Computed values

crystal	symmetry	method	remark	K_0 [GPa]
Sr3Al2O6	I4/mmm	PET-MAD-S 1.6+D3(BJ) (machine-learned potential)	-	131
nickel trialuminide (NiAl3)	Pmmm	PET-OMAD-S (machine-learned potential)	-	116
SrMgPd2Zn	I-4m2	PET-MAD-S 1.6 (machine-learned potential)	-	65
ordered Cd0.75Zn0.25S0.5Te0.5	P3m1	DFT (PBEsol)	-	51
Pt3IrSi2	Cm	DFT (PBEsol)	doubtful: it relaxed to a cell whose proportions differ from the given one's by over 8%	247
YCo2NiB	P4/mmm	PET-OMat-S (machine-learned potential)	-	157
ordered RhBiSe0.5S0.5	P21	DFT (PBEsol)	-	124
CsYW2O8	P-3m1	PET-MAD-S 1.6 (machine-learned potential)	-	26
Zn3Al	Pm-3m	DFT (PBEsol)	-	87
GaAl2As3	Immm	PET-OMAD-S (machine-learned potential)	-	78
ordered W0.8Mo0.2C	P-6m2	DFT (PBEsol)	-	402
BaCaZnSb2	Cmc21	PET-OMat-S (machine-learned potential)	-	34